Simulation summary

- pristine (100) face of TiN, ordered monolayer of the carboxylic acid C19H38O2 (R-COOH → RCOO* + ½ H2, R = octadecyl), grafting density 3.74 molecules/nm², 1 per simulation cell: r2SCAN+rVV10 on rev-vdW-DF2 geometries (remark: not checked against measurements) SAM formation energy per molecule vs the unfunctionalized surface and gas-phase precursor (negative if exothermic) -4.00 eV, surface work function prior to functionalisation 2.80 eV
- bare Ni(111) surface, ordered monolayer of the alkyne C20H38 (R-C≡CH → RCC* + ½ H2, R = octadecyl), grafting density 4.81 molecules/nm², 1 per simulation cell: optB88-vdW on rev-vdW-DF2 geometries (remark: not checked against measurements) SAM formation energy per molecule vs the unfunctionalized surface and gas-phase precursor (negative if exothermic) -3.71 eV
- bare RuAl(110), ordered monolayer of the phosphonic acid C8H19O3P (R-PO(OH)2 → RPO3H* + ½ H2, R = octyl), 3.19 molecules per nm², 2 per cell: r2SCAN+rVV10 on rev-vdW-DF2 geometries (remark: not checked against measurements; r2SCAN+rVV10's magnetism here may be an artefact) SAM formation energy per molecule vs the unfunctionalized surface and gas-phase precursor (negative if exothermic) -2.65 eV, surface work function prior to functionalisation 4.82 eV
- bare Rh(111), ordered monolayer of the phosphonic acid C4H11O3P (R-PO(OH)2 → RPO3H* + ½ H2, R = butyl), 3.22 molecules per nm², 1 per cell: BEEF-vdW on rev-vdW-DF2 geometries (remark: not checked against measurements) SAM formation energy per molecule vs the unfunctionalized surface and gas-phase precursor (negative if exothermic) -1.26 eV, surface work function prior to functionalisation 5.37 eV
- bare Re(0001), ordered monolayer of the carboxylic acid C7H6O2 (R-COOH → RCOO* + ½ H2, R = phenyl), 4.36 molecules per nm², 2 per cell: optB88-vdW on rev-vdW-DF2 geometries (remark: not checked against measurements; a ring has leant over, and binds through its carbons) SAM formation energy per molecule vs the unfunctionalized surface and gas-phase precursor (negative if exothermic) -1.81 eV
- bare rutile TiO2(110), ordered monolayer of the amine C18H39N (R-NH2 → RNH2*, R = octadecyl), 5.23 molecules per nm², 2 per cell: r2SCAN+rVV10 on rev-vdW-DF2 geometries (remark: not checked against measurements; sensitive to the slab's thickness; not every molecule is bonded to the surface) SAM formation energy per molecule vs the unfunctionalized surface and gas-phase precursor (negative if exothermic) -2.51 eV
- bare Ta(110) surface, ordered monolayer of the phosphonic acid C18H39O3P (R-PO(OH)2 → RPO3* + H2, R = octadecyl), grafting density 5.21 molecules/nm², 2 per simulation cell: rev-vdW-DF2 (remark: not checked against measurements) SAM formation energy per molecule vs the unfunctionalized surface and gas-phase precursor (negative if exothermic) -5.00 eV, areal reaction energy ΔE/A (uncoated surface and gas as reference, ΔE < 0 favorable) -26.1 eV/nm², surface work function prior to functionalisation 5.04 eV
- bare Pt(111), ordered monolayer of the sulfonic acid C10H5F17O3S (R-SO3H → RSO3* + ½ H2, R = 1H,1H,2H,2H-perfluorodecyl), 2.5 molecules per nm², 1 per cell: r2SCAN+rVV10 on rev-vdW-DF2 geometries (remark: not checked against measurements) SAM formation energy per molecule vs the unfunctionalized surface and gas-phase precursor (negative if exothermic) -1.38 eV, surface work function prior to functionalisation 5.84 eV